Simulation summary

rev-vdW-DF2 run on reaction Mo((CH3)3CN)(N(CH3)2)2* → Mo((CH3)3CN)(N(CH3)2)* + N(CH3)2* on Mo(111) (remark: this method puts whole depositions too far uphill) finished: reaction energy (each species adsorbed separately) = -0.66 eV
RPBE//rev-vdW-DF2 run on the reaction CH3C(CH)O* → CH3C(C)O* + H* on Rh(111) (remark: not checked against measurements) finished: reaction energy (each species adsorbed separately) = 0.16 eV
rev-vdW-DF2 run on bond scission of adsorbed CHOH that gives CH* and OH* on the Al-terminated (110) surface of Al3Ti (remark: not checked against measurements) finished: reaction energy (each species adsorbed separately) = -1.91 eV
optB88-vdW//rev-vdW-DF2 run on the reaction C2H2* → CHC* + H* on Al-terminated γ-TiAl(110) (remark: not checked against measurements) finished: reaction energy (each species adsorbed separately) = -0.34 eV
r2SCAN+rVV10 run on amorphous Al2O3 with 7.2 OH per 100 Å² of surface, reaction WF6 → WF5* + F* at a full inhibitor layer of bis(dimethylamino)dimethylsilane (bound by SiMe2(NMe2)2 + H* → SiC4H12N* + C2H7N; 1.8 per nm²), less one molecule per cell,, simulation cell cross-section 1.11 nm² (remark: not checked against measurements; one patch of a glass that a learned potential made; other bonds change too; the slab has a lower form) finished: reaction energy (from the separated reactants to the adsorbed products) = -2.01 eV
RPBE//rev-vdW-DF2 run on elementary step SiI3* + * → SiI2* + I* on Cu(111) (remark: not checked against measurements) finished: reaction energy (each species adsorbed separately) = -0.50 eV
rev-vdW-DF2 on r2SCAN+rVV10 geometries run on organosilicate glass (SiCOH) with two methyl groups to three Si (modelled as Si27C18O45H54), reaction Si-CH3 + H2O → Si-OH + CH4 of one molecule with one Si-CH3 bond, lowest found in a search over such bonds (remark: the same calculation in r2SCAN+rVV10 missed its lab check on reaction energies; the glass is a bond-switching model) finished: reaction energy (from the free gas and the empty glass, with the by-product removed to the gas, negative if favourable) = -1.24 eV
optB88-vdW//rev-vdW-DF2 run on reaction Mo((CH3)3CN)2* → Mo((CH3)3CN)* + (CH3)3CN* on Si-terminated tetragonal MoSi2(112) (remark: this method puts whole depositions too far uphill) finished: reaction energy (each species adsorbed separately) = -0.14 eV
RPBE//r2SCAN+rVV10 run on Si(110) with H termination away from the reaction site, reaction Ge2H5* → GeH* + GeH4(g) (elimination from an adsorbed fragment; the group's GeH3 leaves with one of its own H atoms) at two bonded surface atoms (Si-Ge2H5 and Si-H), periodic surface cell, 1.25 nm² (remark: not checked against measurements) finished: reaction energy (to the separated products) = 1.15 eV, reaction energy (to the adsorbed products, before desorption) = 1.21 eV, desorption energy of the gaseous product = -0.06 eV
r2SCAN+rVV10//rev-vdW-DF2 run on reaction Ir(MeCp)(chd)* → Ir(chd)* + (MeCp)* on Ir(111), chd: 1,3-cyclohexadiene (remark: this method puts whole depositions too far uphill) finished: reaction energy (each species adsorbed separately) = -3.18 eV
r2SCAN+rVV10 run on W(110) at a terrace loading of 5.3 Cl/nm², etch step *WCl3 + *Cl → WCl4(g) (the W is an adatom, and takes Cl from the terrace), 1.13 nm^2 surface supercell (remark: not checked against measurements) finished: reaction energy (to the adsorbed products, before desorption) = 0.48 eV
rev-vdW-DF2//r2SCAN+rVV10 run on amorphous WO3 with 4.1 OH per nm² (a model of tungsten's native oxide), reaction O-H* + HfCl4 → O-HfCl3* + HCl at a full inhibitor layer of bis(dimethylamino)dimethylsilane (bound by SiMe2(NMe2)2 + 2 H* → SiC4H13N* + C2H7N; 2.0 per nm²), less one molecule per cell,, 1.46 nm² cell (remark: not checked against measurements; one patch of a glass that a learned potential made) finished: reaction energy (from the separated reactants to the adsorbed products) = -1.86 eV, reaction energy (from the separated reactants to the separated products) = -1.42 eV
ωB97M-V//r2SCAN+rVV10 run on amorphous HfO2 with 6.7 OH per nm², reaction MoO2Cl2 → MoO2Cl* + Cl* at a full inhibitor layer of butanethiol (bound by BuSH + OH* → C4H9S* + H2O; 3.3 per nm²), less one molecule per cell,, 1.19 nm² cell (remark: not checked against measurements; in the adsorbed product the ligand only bridges to the surface; one patch of a glass that a learned potential made) finished: reaction energy (from the separated reactants to the adsorbed products) = -1.35 eV
RPBE//rev-vdW-DF2 run on CH2N* → CH2* + N* on Al/Ir-terminated IrAl(110) (remark: not checked against measurements) finished: reaction energy (each species adsorbed separately) = 0.91 eV
optB88-vdW//r2SCAN+rVV10 run on Ru(0001) (clean surface), reaction benzotriazole → C6H5N3* (with its ring open), simulation cell cross-section 1.01 nm² (remark: not checked against measurements) finished: reaction energy (from the separated reactants to the adsorbed products, with the surface annealed) = -3.76 eV
HSE06-D3(BJ)//r2SCAN+rVV10 run on model native oxide of Cu: Cu2O(100), bridging OH coverage 5.6 per nm², reaction O-H* + HfCl4 → O-HfCl3* + HCl at a full inhibitor layer of 3-hexyne (bound by hexyne + H* → C6H11*; 2.8 per nm²), less one molecule per cell,, simulation cell cross-section 1.43 nm² (remark: not checked against measurements; other bonds change too) finished: reaction energy (from the separated reactants to the adsorbed products) = -1.39 eV, reaction energy (from the separated reactants to the separated products) = -1.25 eV
r2SCAN on r2SCAN+rVV10 geometries run on amorphous SiOCN network in which 11% of the atoms are hydrogen (simulation cell Si40O40N18C10H14), reaction Si-O + HF → Si-F + H-O of one molecule with one Si-O bond, one bond chosen as representative, 1.62 Å long, coordination 3 O + 1 N at the attacked Si and 2 Si at the leaving O, angle at that O 120° (remark: the same calculation in r2SCAN+rVV10 missed its lab check on reaction energies; the glass is a bond-switching model; the attacked bond doesn't fully break) finished: reaction energy (from the free gas and the empty glass, negative if favourable) = 0.70 eV
r2SCAN+rVV10//rev-vdW-DF2 run on the reaction Pt(PF3)* → Pt* + PF3* on Si-terminated PtSi(011) (axes b < a < c) (remark: this method puts whole depositions too far uphill) finished: reaction energy (each species adsorbed separately) = 1.61 eV
RPBE//r2SCAN+rVV10 run on F-terminated Si0.5Ge0.5(100)-(2×1) surface with one F per dimer atom, etch step (*Ge)2(*GeF)SiF + H(g) → (*Ge)2SiHF + *GeF• (H• breaking the Si-Ge dimer bond, from the Si side), site with one Si atom initially bonded to one F (1.59 Å) and three Ge (2.38, 2.39, 2.46 Å), 1.22 nm² surface cell (remark: not checked against measurements; one random arrangement of the alloy) finished: reaction energy (from the separated reactants to the product) = -1.51 eV
PBE0-D3(BJ) on r2SCAN+rVV10 geometries run on amorphous phase of Ta2O5, reaction Ta-O + NH3 → Ta-NH2 + H-O of one molecule with one Ta-O bond, one site chosen for a low-lying TS, d(Ta–O) = 2.04 Å, ∠Ta–O–Ta = 110°, 6 O on the attacked Ta, 2 Ta on the leaving O (remark: the same calculation in r2SCAN+rVV10 missed its lab check on reaction energies; a learned potential made the glass; other bonds change too; the search is unsure in glasses with a metal; the attacked bond doesn't fully break) finished: reaction energy (from the free gas and the empty glass, negative if favourable) = -0.05 eV
r2SCAN+rVV10//rev-vdW-DF2 run on reaction Al(N(CH3)2)2(Me-amd)* → Al(N(CH3)2)2* + Me-amd* on Al-terminated θ-CuAl2(001), Me-amd: N,N'-dimethylacetamidinate (remark: this method puts whole depositions too far uphill) finished: reaction energy (each species adsorbed separately) = -0.03 eV
RPBE//rev-vdW-DF2 run on elementary step Al(CH3)F* → AlF* + CH3* on CoAl(110) with mixed Al/Co termination (remark: this method puts whole depositions too far uphill) finished: reaction energy (each species adsorbed separately) = -0.10 eV
r2SCAN+rVV10//rev-vdW-DF2 run on the reaction CH2CNHC* → CH2CNC* + H* on Co(0001) (remark: not checked against measurements) finished: reaction energy (each species adsorbed separately) = 0.00 eV
optB88-vdW//rev-vdW-DF2 run on reaction RuO(OH)* → RuO2* + H* on Ru/Si-terminated CsCl-type RuSi(110) (remark: this method puts whole depositions too far uphill; the surface itself rearranges) finished: reaction energy (each species adsorbed separately) = -0.80 eV
PBE0-D3(BJ) on r2SCAN+rVV10 geometries run on carbon-bridged OSG (SiCOH) with bridging CH2:O = 1:3 (model Si32C16O48H32), reaction Si-O + HBr → Si-Br + H-O of one molecule with one Si-O bond, one representative site, d(Si–O) = 1.62 Å, ∠Si–O–Si = 144°, attacked Si bound to 4 O, leaving O to 2 Si (remark: the same calculation in r2SCAN+rVV10 missed its lab check on reaction energies; the glass is a bond-switching model; the attacked bond doesn't fully break) finished: reaction energy (from the free gas and the empty glass, negative if favourable) = 0.82 eV
ωB97M-V//r2SCAN+rVV10 run on OH-covered bixbyite In2O3(111), bridging OH site density 3.4 per nm², reaction OH* + MeSO3H → O3SMe* + H2O (surface group's replacement), periodic surface cell, 1.78 nm² (remark: not checked against measurements) finished: reaction energy (from the separated reactants to the separated products, at the best site found) = -1.91 eV
RPBE//rev-vdW-DF2 run on cyclo[CH(SiCl2)CHCHCHCH]* + * → cyclo[CH(SiCl)CHCHCHCH]* + Cl* on NiSi(111) (Ni/Si-terminated) (remark: not checked against measurements) finished: reaction energy (each species adsorbed separately) = -0.38 eV
r2SCAN+rVV10//rev-vdW-DF2 run on elementary step CH3N(C)CH2CNCH2* + * → CH3N(C)CH2CNCH* + H* on Ni(111) (remark: not checked against measurements) finished: reaction energy (each species adsorbed separately) = -0.15 eV
r2SCAN+rVV10//rev-vdW-DF2 run on CH2CCHCCH(a) → CHCCHCCH(a) + H(a) on the Al-terminated (100) face of RuAl (remark: not checked against measurements) finished: reaction energy (each species adsorbed separately) = 0.30 eV
optB88-vdW//rev-vdW-DF2 run on CH3CH(CH2)CH3(a) → CH3C(CH2)CH3(a) + H(a) on the Al-terminated (110) face of Al3Ta (remark: not checked against measurements) finished: reaction energy (each species adsorbed separately) = 0.73 eV
r2SCAN+rVV10 run on fluorinated bixbyite Y2O3(111), with 3.1 bridging F per nm², etch step HF(g) → F (on 3 Y) + H (on 1 O) (HF splitting its H-F bond, starting over Y and O), 1.94 nm² cell (remark: not checked against measurements) finished: reaction energy (from the separated reactants to the product) = -2.39 eV
optB88-vdW//rev-vdW-DF2 run on the reaction CH3C(CH3)CH3* → CH3C(CH2)CH3* + H* on N/Ti-terminated TiN(100) (remark: not checked against measurements) finished: reaction energy (each species adsorbed separately) = 0.54 eV